Calculated properties

We ran OFR2 on Cu4GaTe5 (space group R3m) (remark: doubtful: it includes the strain energy of another functional's geometry) and found that its ΔHf is -0.12 eV per atom.
When Ba2SrFe3O9 (space group P-3m1) is calculated with r2SCAN, the ΔHf is -2.22 eV per atom.
We ran vdW-DF3-opt2 on AgIn2Sn2 (space group I4mm) (remark: doubtful: it includes the strain energy of another functional's geometry) and found that its ΔHf is 0.02 eV per atom.
We ran PBEsol on Nb2Au3 (space group I4/mmm) and found that its ΔHf is -0.17 eV per atom.
When Y2VO5 (space group C2/c) is calculated with HSE06, the ΔHf is -3.34 eV per atom.
We ran OFR2 on a sheet of MoSeTe (space group Pnnm) (1 ML) (remark: doubtful: it includes the strain energy of another functional's geometry) and found that its ΔHf is -0.48 eV per atom.
When Ba3RuN3 (space group P63/m) is calculated with HSE06 (remark: doubtful: it includes the strain energy of another functional's geometry), the ΔHf is -0.42 eV per atom.
We ran LDA on HfPt3Pd4 (space group Immm) (remark: doubtful: it includes the strain energy of another functional's geometry) and found that its ΔHf is -0.56 eV per atom.